GaN, complex of Li substituting for Ga and Ge substituting for Ga, net charge +1, spin quantum number 1, approx. C1 local symmetry by PBEsol on HSE06 geometries => net spin magnetization summed over all Ga sites 0.00 electrons, net spin magnetization summed over all Ge sites 0.00 electrons, net spin magnetization summed over all Li sites 0.04 electrons, net spin magnetization summed over all N sites 1.95 electrons
InGaZnO4 (P2/m), Ir on Ga's site, Ga and Zn ordered in rows, charge 0, spin 1, about Cs symmetry by hybrid DFT (HSE06) => net spin magnetization summed over all Ga sites 0.02 electrons, net spin magnetization summed over all In sites 0.00 electrons, net spin magnetization summed over all Ir sites 1.44 electrons, net spin magnetization summed over all O sites 0.49 electrons, net spin magnetization summed over all Zn sites 0.04 electrons